Computed values

According to DFT-r2SCAN, an O atom (bonded to 2 In, 1 Ga and 1 Zn; 2.69 Å from the defect) at an O vacancy holding one H (charge -1; as H on metal; the missing O was bonded to 2 In and 1 Ga; nearest metals Ga at 1.6 Å, In at 2.1 Å, In at 2.7 Å, Ga at 3.5 Å and Ga at 3.6 Å) in non-crystalline InGaZnO$_{4}$ formed by cooling at 270 kelvin per picosecond (remark: not checked against measurements; a learned potential made the glass; it may ionize in a larger cell; metals trap two of the electrons, and in HSE06 such forms are almost never as stable as charge +1; without the cell's charged background, about 0.2 eV higher per unit of positive charge; with the core hole its sign may differ) has an initial-state O 1s binding-energy shift (relative to its element's mean in the defect-free film) of 0.05 eV and an initial-state O 1s binding-energy shift (relative to the same atom without the defect) of -0.38 eV.